{"formula": "the gas-phase reaction In(NMe2)2(OiPr) → In(NMe2)2 + OiPr", "xc": "a collision-limit estimate on ωB97M(2)//PBE0-D3(BJ)", "remark": "not checked against measurements", "log₁₀ of the upper-bound high-pressure-limit rate coefficient in s⁻¹ at 200 °C": -15.2, "log₁₀ of the upper-bound high-pressure-limit rate coefficient in s⁻¹ at 300 °C": -9.0, "log₁₀ of the upper-bound high-pressure-limit rate coefficient in s⁻¹ at 400 °C": -4.7}
{"formula": "HfO2 (polar orthorhombic, No. 29) doped with Lu and Ta on 6.25% and 6.25% of the cation sites respectively", "case": "no applied stress, one quasirandom Hf28Lu2Ta2O64 supercell, single-domain homogeneous reversal by way of the T phase (P4_2/nmc)", "xc": "DFT-PBEsol", "remark": "the same calculation in r2SCAN+rVV10 missed its lab check; real films switch at far lower fields", "forward-switching intrinsic Ec, from the steepest gradient of the energy–polarization path [MV/cm]": 20.7, "backward intrinsic coercive field (maximum-slope estimate from the switching path) [MV/cm]": 17.0}
{"formula": "the gas-phase dissociation AgH⁺ → Ag⁺ + H", "xc": "ωB97M-V//ωB97X-D3(BJ)", "remark": "not checked against measurements", "ΔE of dissociation at 0 K [eV]": 0.44}
{"formula": "the gas-phase abstraction Ni(EtCp)2 + OH → Ni(cyclo[C(CHCH3)CHCHCHCH])(EtCp) + H2O", "xc": "transition-state theory with Eckart tunneling on PW6B95-D3(BJ)//ωB97X-D3(BJ)", "remark": "not checked against measurements; overstated, as the saddle lies below the reactants", "log₁₀[k∞(100 °C)/(cm³ molec⁻¹ s⁻¹)]": -11.5, "log₁₀[k∞(200 °C)/(cm³ molec⁻¹ s⁻¹)]": -12.1, "log₁₀[k∞(300 °C)/(cm³ molec⁻¹ s⁻¹)]": -12.4, "log₁₀[k∞(400 °C)/(cm³ molec⁻¹ s⁻¹)]": -12.6}
{"formula": "PH on Al/Co-terminated CoAl(110)", "xc": "rev-vdW-DF2", "d_min(P–Co), adsorbate P to surface Co [Å]": 2.12, "d_min(P–Al), adsorbate P to surface Al [Å]": 2.56, "P–H bond length in the adsorbate [Å]": 1.43}
{"formula": "amorphous In-Ga-Zn-O (In:Ga:Zn = 1:3:2)", "case": "O atom (of those within 4 Å) whose 1s level changes most at an O vacancy (charge +2)", "xc": "LAK ΔSCF on r2SCAN geometries", "remark": "not checked against measurements; a learned potential made the glass; without the cell's charged background, about 0.2 eV higher per unit of positive charge; some sites include a lasting rearrangement of the glass", "O 1s XPS binding-energy shift from the element's average in the defect-free film (mean over the 3 sites with a bonding environment of 1 In, 2 Ga and 1 Zn) [eV]": 0.78}
{"formula": "amorphous In-Ga-Zn-O (In:Ga:Zn = 1:1:4)", "case": "O atom (bonded to 3 In and 1 Zn; 2.29 Å from the defect) at interstitial H (charge +1; as a hydroxyl; nearest metals Zn at 2.3 Å, Zn at 2.5 Å, Zn at 2.5 Å, In at 2.6 Å and Ga at 2.7 Å)", "xc": "DFT (r2SCAN)", "remark": "such values missed their lab check; a learned potential made the glass", "¹⁷O quadrupole coupling C_Q (eQV_zz/h) [MHz]": -2.32, "ηQ": 0.27}
{"formula": "V lattice-matched in-plane to an Zn(0001) substrate", "xc": "rev-vdW-DF2", "remark": "the same calculation in r2SCAN+rVV10 missed its lab check on wetting", "formation energy per atom of monolayer 1 relative to the unstrained bulk metal (negative = wetting) [eV]": 1.17, "formation energy per atom of monolayer 2 relative to the unstrained bulk metal [eV]": -0.05, "formation energy per atom of monolayer 3 relative to the unstrained bulk metal [eV]": 0.12, "surface energy change Δγ at 1 ML, with the film metal referenced to its bulk [J/m²]": 3.13, "burial energy per atom of the first monolayer, below the substrate's top layer [eV]": -0.60}
{"formula": "aqueous cleavage of the Si-O bond of Si(OH)-O at a corner of the prism Si6O9, on the edge between its two triangles, whose other corners bear H (a cluster model of SiO2) by HF with H3O⁺", "case": "3 additional explicit water molecules, 1 M preassociated etchant, associative pathway", "xc": "r2SCAN-D4/SMD//B3LYP-D4", "remark": "this method missed its lab check", "ΔGRC relative to isolated reactants (T = 25 °C) [kJ/mol]": 27.2, "first transition-state free energy with respect to infinitely separated reactants (silicon–fluorine bond formation and hydrogen transfer, 25 °C) [kJ/mol]": 59.9, "ΔG of the adduct intermediate with respect to the separate reactants at 25 °C [kJ/mol]": 48.2, "Gibbs free energy of TS2 (Si–O bond cleavage with H transfer) relative to the separated reactants at 25 °C [kJ/mol]": 67.2, "ΔG(separated reactants → product complex) at 25 °C [kJ/mol]": 16.6}
{"formula": "Mn diffusion along the Σ3 (111)[1-10] symmetric tilt grain boundary in fcc Cu", "xc": "RPBE", "remark": "the same calculation in r2SCAN missed its lab check", "E(substitutional Mn) − E(most stable Mn state there) [eV]": 0.00, "energy of the Mn–vacancy pair on the Cu lattice sites above the Mn ground-state configuration there [eV]": 1.01}
{"formula": "gas-phase dissociation MoCpCl(CO)3⁻ → MoCl(CO)3 + Cp⁻", "xc": "ωB97M-V//ωB97X-D3(BJ)", "remark": "not checked against measurements", "ΔE of dissociation at 0 K [eV]": 3.14}
{"formula": "NiGe2", "sg": "Cmce", "case": "r2SCAN structure, axes c < b < a", "xc": "HSE06 + Boltzmann transport with a constant mean free path", "remark": "not checked against measurements", "transverse Lorentz-force magnetoresistance Δρ/ρ (mean over three axes, B × MFP = 100 T nm) [%]": 2.3, "transverse Lorentz-force magnetoresistance Δρ/ρ (mean over three axes, B × MFP = 1000 T nm) [%]": 55, "ordinary (orbital) longitudinal magnetoresistance averaged over three axes at a field–mean-free-path product of 100 T nm [%]": 0.89, "ordinary (orbital) longitudinal magnetoresistance averaged over three axes at a field–mean-free-path product of 1000 T nm [%]": 16}
{"formula": "4H-SiC", "sg": "P63mc", "case": "interstitial W, 4H polytype, charge +3, spin 1/2, about Cs symmetry, nucleus: Si with 4 C at 1.83 to 1.99 Å and 1 W at 2.50 Å, 2.5 Å from the atom with the most spin, mean of 2 alike", "xc": "r2SCAN on HSE06 geometries", "remark": "the isotropic part lacks core polarization", "²⁹Si isotropic hyperfine coupling constant [MHz]": 13.5, "A_dip(²⁹Si) (A∥ = A_iso + 2A_dip) [MHz]": -1.29}
{"formula": "CaCd2", "sg": "P63/mmc", "case": "r2SCAN structure", "xc": "r2SCAN with spin–orbit coupling + Boltzmann transport with a constant relaxation time", "remark": "the same calculation in r2SCAN missed its lab check on Hall coefficients for a constant mean free path", "weak-field ordinary Hall coefficient at 295 K with the magnetic field along the a axis [×10⁻¹⁰ m³/C]": 8.18, "ordinary weak-field Hall coefficient at 295 K with the field along the c axis (negative for electron-like carriers) [×10⁻¹⁰ m³/C]": 2.85, "direction-averaged ordinary low-field Hall coefficient RH at 295 K (negative for electrons) [×10⁻¹⁰ m³/C]": 6.40}
{"formula": "hcp Ru", "sg": "P63/mmc", "case": "Sn migration by the vacancy mechanism, path: the lowest for long-range travel, on Ru's site, paired with a vacancy of Ru", "xc": "RPBE", "remark": "a rival form or path lies close; the same calculation in PBEsol missed its lab check", "lowest principal value of the migration dipole tensor, P_saddle − ⟨P_ground⟩ with the ground state averaged over its orientations (positive when it dilates the lattice) [eV]": -1.2, "intermediate principal value of the saddle-point elastic dipole tensor relative to the orientation-averaged ground state (positive = expansive) [eV]": 6.6, "largest principal value of the saddle-point elastic dipole tensor relative to the orientationally averaged ground-state dipole tensor (positive for lattice expansion) [eV]": 11.1}
{"formula": "anatase TiO2(001) bearing 4.7 terminal OH groups per nm², after uptake of 4.7 HF per nm²", "case": "1.28 nm² supercell", "xc": "HSE06//r2SCAN+rVV10", "remark": "a rebuilt layer, which a real surface needn't reach", "change in the vacuum level from the unmodified surface, with potentials aligned deep in the slab [eV]": -0.42}
{"formula": "β-silicon nitride", "case": "Ta in an interstitial position (Ta(i)), charge +2, spin 3/2, about S6 symmetry, nucleus: N with 3 Si at 1.77 to 1.79 Å and 1 Ta at 2.37 Å, 2.37 Å from the atom with the most spin, mean of 6 alike", "xc": "r2SCAN on HSE06 geometries", "remark": "in a test radical the isotropic part was over 25% off the all-electron value", "¹⁴N isotropic hyperfine coupling constant [MHz]": 0.24, "b(¹⁴N) in A∥ = a + 2b [MHz]": -0.17}
{"formula": "orthorhombic titanium disilicide (TiSi2)", "sg": "Cmcm", "case": "bound H–vacancy pair, with the vacancy on the Ti site,, H with 2 Si and 2 Ti neighbors", "xc": "PBEsol on rescaled r2SCAN geometries", "remark": "not checked against measurements", "interstitial H–vacancy binding energy without zero-point correction (positive = attractive) [eV]": 0.39, "H–vacancy binding energy (relative to interstitial H, positive for attraction, with r2SCAN ZPE correction) [eV]": 0.41}
{"formula": "acetylacetonate transfer from adsorbed Al(N(CH3)2)(acac) to the Al/Ni-terminated NiAl(110) surface leaving adsorbed Al(N(CH3)2)", "case": "acac: acetylacetonate", "xc": "optB88-vdW//rev-vdW-DF2", "remark": "the same calculation in rev-vdW-DF2 missed its lab check", "ETS − EIS, with the adsorbed reactant as initial state [eV]": 1.86}
{"formula": "tetragonal (P42/nmc) HfO2 with Al on 12.5% of the cation sites and compensating vacancies on 3.12% of the O sites, with the dopants filling adjacent cation planes in turn, normal to the polar phase's a axis", "case": "stress-free, Hf28Al4O62 cell", "xc": "DFT-PBEsol", "remark": "the same calculation in r2SCAN+rVV10 missed its lab check; the tetragonal cell is distorted, and is tetragonal only on average", "energy relative to the polar orthorhombic Pca2_1 phase [meV per formula unit]": 7.2}
{"formula": "clean AlN(11-20)", "case": "reaction Zn (adatom) + Al (top layer) → Zn (top layer) + Al (adatom) (an adatom's exchange into the top layer), 1.07 nm² cell", "xc": "transition-state theory on ωB97M-V//r2SCAN+rVV10", "remark": "not checked against measurements", "log10 of the rate constant in s⁻¹ at 1100 °C": 2.3, "log10 of the rate constant in s⁻¹ at 1350 °C": 3.9, "log10 of the rate constant in s⁻¹ at 1600 °C": 5.1}
{"formula": "2H-molybdenum disulfide", "sg": "P63/mmc", "case": "Rh dopant on a Mo site (RhMo)", "xc": "DD-RSH-CAM", "luminescence band width at room temperature for capture of an electron by the defect with charge 0 [eV]": 0.19}
{"formula": "zinc-blende gallium arsenide", "sg": "F-43m", "case": "Hf dopant on a Ga site (HfGa), spin magnetic moments of 0 and 1 μB in charge states +1 and 0, respectively", "xc": "DD-r2SCAN", "remark": "such values missed their lab check", "structural relaxation energy of the q = +1 state from the atomic positions of the q = 0 state [eV]": 0.08, "SHR in charge state +1, from the geometry of charge state 0": 3.8, "ħΩ (charge +1, +1/0 configuration coordinate) [meV]": 18, "structural relaxation energy of the q = 0 state from the atomic positions of the q = +1 state [eV]": 0.07, "SHR in charge state 0, from the geometry of charge state +1": 3.7, "ħΩ (charge 0, +1/0 configuration coordinate) [meV]": 18}
{"formula": "monoclinic IGZO (InGaZnO4)", "sg": "P2/m", "case": "vacancy–Si complex (VO–SiGa), ordered cations, at the O site with nearest neighbours 1 Ga + 3 In (d_avg = 2.15 Å), spin moment 0 μB in the +3 charge state and 1 μB in the +2 charge state", "xc": "DFT (r2SCAN)", "remark": "one charge is never the lowest (negative U); the pair isn't bound at some charges; such barriers missed their lab check, and real ones can be far lower", "classical hole-capture energy barrier from the crossing of the configuration-coordinate curves, initial charge +2 [eV]": 0.18}
{"formula": "amorphous In-Ga-Zn oxide (In:Ga:Zn = 3:2:1)", "case": "Ga atom (bonded to 4 O and 1 H; to 5 O without the defect; 1.70 Å from the defect) at an O vacancy holding one H (charge -1; as H on metal; the missing O was bonded to 2 In and 2 Ga; nearest metals Ga at 2.0 Å, In at 2.1 Å, In at 2.2 Å, Ga at 2.2 Å and In at 3.5 Å)", "xc": "LAK on r2SCAN geometries", "remark": "such values missed their lab check; a learned potential made the glass; metals trap two of the electrons, and in HSE06 such forms are almost never as stable as charge +1", "quadrupole interaction constant C_Q of the ⁷¹Ga nucleus [MHz]": -10.0}
{"formula": "interstitial O in amorphous In-Ga oxide (In:Ga = 1:1)", "case": "at a site where it rests at charge 0 as a peroxide ion, with O bonded to Ga at 1.89 Å, In at 2.21 Å, and O bonded to In at 2.15 Å, Ga at 2.27 Å, In at 2.37 Å, Fermi level at the conduction band minimum, against ½O2", "xc": "HISS", "remark": "a learned potential made the glass; not checked against measurements, and a related check on crystals missed; a single hole may be bound too weakly; one site in one model", "energy required to form the defect in charge state -1 [eV]": 0.01}
{"formula": "MoOI(ads) on the mixed Mo–Si termination of tetragonal MoSi2(110)", "xc": "r2SCAN+rVV10//rev-vdW-DF2", "remark": "the same calculation in rev-vdW-DF2 missed its lab check", "adsorption energy ΔE_ads (exothermic negative) [eV]": -5.55, "formation energy ΔEf with respect to solid molybdenum and gaseous HI, H2O and H2 [eV]": -2.32}
{"formula": "protonolysis reaction Nb(CH3)3Cl2(g) + HCl(g) → Nb(CH3)2Cl3(g) + CH4(g)", "xc": "ωB97X-D3(BJ)", "d(Nb-C) for the reacting bond of reactant 1 [Å]": 2.13, "first-reactant Mayer bond order for the Nb–C bond that undergoes reaction": 1.13, "Nb partial charge in the first reactant (Hirshfeld scheme) [e]": 0.79, "H–Cl bond length (reacting bond, second reactant) [Å]": 1.28, "MBO of the reacting H–Cl bond in reactant 2": 0.99}
{"formula": "C6H5O3⁻ binding to [Ga(H2O)6]³⁺ in water to give [Ga(C6H5O3)(H2O)4]²⁺ with release of 2 H2O", "case": "ligand, in any protonation state: maltolate", "xc": "PBE0-D3(BJ)/SMD//B3LYP-D4 with no outer waters", "remark": "the same calculation in ωB97M-V/SMD missed its lab check; the method's mean absolute error on like measurements is 8.8 log units", "binding constant expressed as log10 K at 25 °C": 26.5}
{"formula": "W adatom on free-standing single-layer hexagonal BN with an SW defect", "case": "activated state for permeation through the membrane", "xc": "r2SCAN+rVV10", "remark": "the atom heals the defect", "z (mid-plane of the sheet = 0) [Å]": 1.58, "Bader charge of W [e]": 0.44, "local magnetic moment on the W atom from Hirshfeld partitioning [μ_B]": 1.68, "net magnetic moment (spin) [μ_B]": 2, "r_min(W–B) [Å]": 2.14, "r_min(W–N) [Å]": 2.25}
{"formula": "CH3CCHCCH3* → CH3CCHCCH2* + H* on Co/Si-terminated CoSi(100)", "xc": "r2SCAN+rVV10//rev-vdW-DF2", "remark": "not checked against measurements; the slab's lower magnetic state isn't used", "ΔE of reaction with adsorbates at infinite separation [eV]": -0.31}
{"formula": "face-centered cubic iridium", "case": "Mn-vacancy complex (VIr–MnIr), in the lowest-lying minimum on its diffusion path", "xc": "DFT (r2SCAN)", "solute local moment [μ_B]": 3.5, "ΔM_tot (defective minus pristine cell) [μ_B]": 2.5}